Calculated properties

r²SCAN+U run on cubic F6 In1 Pu1 [Fm-3m] finished: width of the fully spin-polarized energy window below the VBM = 4.35 eV, conduction band edge splitting ΔE_c between spin channels = 0.32 eV
r2SCAN run on monoclinic As1 Pt1 Se2 Y4 [P2/m] finished: electronic density of states N(E_F) with SO coupling = 0.59 per eV per atom
HSE06 run on tetragonal (NH4)2CuCl4·2H2O [P42/mnm] finished: largest unsigned sphere-projected magnetic moment among copper sites = 0.75 Bohr magnetons
r2SCAN run on SrAu4GaAl8 [P4mm] finished: C11 = 165 GPa, C12 = 52.6 GPa, C13 = 77.9 GPa, C33 = 146 GPa, C44 = 52.4 GPa, C66 = 33.1 GPa
r²SCAN+rVV10 run on hexagonal Ca1 H1 I1 S1 [P63mc] finished: calculated minimum vertical gap between the valence and conduction bands = 4.37 eV, calculated band gap with SOC = 3.79 eV
r²SCAN with spin–orbit coupling run on rhombohedral F6 Li2 Mg1 V1 [R3] finished: m_orb(V) for M ∥ c = -0.026 Bohr magnetons, orbital moment per V atom (M ∥ a) = -0.025 Bohr magnetons
r2SCAN run on rhombohedral Cu7 Sc3 Zn2 [R-3m] finished: ΔH_f = -0.24 eV per atom
r²SCAN+rVV10 run on monoclinic K3 Pa1 S6 Sr2 [C2/m] finished: mean Bader charge on potassium atoms = 0.81 e, mean Bader charge on strontium atoms = 1.52 e, mean Bader charge on protactinium atoms = 2.37 e, mean Bader charge on sulfur atoms = -1.31 e
r²SCAN+rVV10 run on triclinic C12H18N2Zn [P-1] finished: energy above hull (E_hull) = 135 meV per atom, E_coh = 4.50 eV per atom, ρ_calc = 1.48 g cm⁻³
r²SCAN+rVV10 run on FrNdZnSe3 [Cmcm] finished: electron mass parallel to the a-axis = 0.29 m0, effective electron mass in the c direction = 0.48 m0, electron effective mass along [010] = 0.93 m0
r²SCAN+rVV10 run on Ba2RhP [Amm2] finished: real dielectric function ε_1(633 nm) = 6.4, dielectric loss factor ε″ at 633 nm wavelength = 13
r²SCAN+U run on monoclinic Cs2 F6 Mn1 Na1 [C2/m] finished: bulk modulus B = 38 GPa